Calculated properties

hybrid DFT (HSE06) predicts that Sr2GaSi (space group C2) has a mean atomic volume of 29.6 A^3/atom.